Calculated properties

Crystal; Space group; Functional; Mean layer spacing [Å]
Sn₂ZrS₆; #12; PBE+D3(BJ); 5.791